Calculated properties

One Ne atom in InGaZnO4 in the amorphous state (at one cell's bottleneck, in a ring of 2 Ga, 2 In, 1 Zn and 5 O atoms, centred 1.79 Å from the nearest atom of the undisturbed glass, closest contact Ne to O 2.31 Å) was studied in rev-vdW-DF2 on r²SCAN+rVV10 geometries (remark: not checked against measurements; a learned potential made the glass; bonds of the glass change), where its activation energy of permeability (peak of the lowest-barrier path across the glass, gas-phase reference) equals 2.44 eV and its activation energy for diffusion, from the most stable site to the top of the easiest path through the glass equals 1.68 eV.
Within r²SCAN on r²SCAN+rVV10 geometries, one N2 molecule in WO3 in the amorphous state (diffusion bottleneck in a single cell, its center 2.89 Å from the closest atom of the guest-free glass, closest contact d(N–O) = 3.00 Å) (remark: not checked against measurements; a learned potential made the glass; its cells are open ones, with large voids; what the saddle joins is unconfirmed; a lower path may be missing; the top is approximate, as no saddle converged) is found to have an activation energy of permeability (peak of the lowest-barrier path across the glass, gas-phase reference) of -0.02 eV.
Within r²SCAN on r²SCAN+rVV10 geometries, one CO2 molecule in As2Se3 in the amorphous state (diffusion bottleneck in a single cell, its center 1.16 Å from the closest atom of the guest-free glass, closest contact d(O–As) = 2.84 Å) (remark: not checked against measurements; a learned potential made the glass) is found to have an activation energy of permeability (peak of the lowest-barrier path across the glass, gas-phase reference) of 1.25 eV and an activation energy for diffusion, from the most stable site to the top of the easiest path through the glass of 0.98 eV.
One NH3 molecule in amorphous GeSe2 (at one cell's bottleneck, centred 2 Å from the nearest atom of the undisturbed glass, closest contact H to Se 2.40 Å) was studied in r²SCAN on r²SCAN+rVV10 geometries (remark: not checked against measurements; a learned potential made the glass; a lower path may be missing; the top is approximate, as no saddle converged), where its activation energy of permeability (peak of the lowest-barrier path across the glass, gas-phase reference) equals 0.53 eV.
One Kr atom in amorphous TiSi2O6 (at one cell's bottleneck, in a ring of 1 Ti, 7 Si and 8 O atoms, centred 1.77 Å from the nearest atom of the undisturbed glass, closest contact Kr to O 2.76 Å) was studied in r²SCAN+rVV10 (remark: not checked against measurements; a learned potential made the glass), where its activation energy of permeability (peak of the lowest-barrier path across the glass, gas-phase reference) equals 1.76 eV, its activation energy for diffusion, from the most stable site to the top of the easiest path through the glass equals 2.09 eV and its permeation-barrier zero-point correction ΔE_ZPE equals 0.02 eV.
Within rev-vdW-DF2 on r²SCAN+rVV10 geometries, one Kr atom in HfAl2O5 in the amorphous state (at one cell's bottleneck, in a ring of 5 Al and 5 O atoms, centred 1.17 Å from the nearest atom of the undisturbed glass, closest contact Kr to Al 2.48 Å) (remark: not checked against measurements; a learned potential made the glass; bonds of the glass change; a lower path may be missing) is found to have an activation energy of permeability (peak of the lowest-barrier path across the glass, gas-phase reference) of 5.88 eV and an activation energy for diffusion, from the most stable site to the top of the easiest path through the glass of 4.11 eV.
Within PBE0-D3(BJ) on r²SCAN+rVV10 geometries, one HCl molecule in amorphous GeS2 (remark: not checked against measurements; a learned potential made the glass; for the intact gas, which may also react with the glass; may be too low, as a cell with no path isn't counted; in some cells the top is approximate, as no saddle converged) is found to have a median permeation activation energy EP (4 cells, maximum along the most favorable pathway through the glass, measured from the free gas) of 0.21 eV and a diffusion energy barrier ΔE_diff (top of the easiest pathway through the glass, with the lowest-energy site as zero), median value for 4 cells of 0.64 eV.
Within PBE0-D3(BJ) on r²SCAN+rVV10 geometries, one He atom in Hf2Si2O5N2 in the amorphous state (remark: not checked against measurements; a learned potential made the glass) is found to have a median permeation activation energy EP (5 cells, maximum along the most favorable pathway through the glass, measured from the free gas) of 0.81 eV.